aminated monoclinic HfO2(001), with 3.8 bridging NH2 and 3.8 bridging OH per nm², after replacing 1.9 NH2 per nm² by Br, 1.05 nm² cell by r²SCAN+rVV10 (remark: a rebuilt layer, which a real surface needn't reach; from a provisional projection; the starting surface has a lower form) -> mean ICOHP per Br–Hf bond, added Br with 1 Hf neighbours -3.92 eV, mean BO(Br–Hf) by ICOBI, added Br bonded to 1 Hf 0.70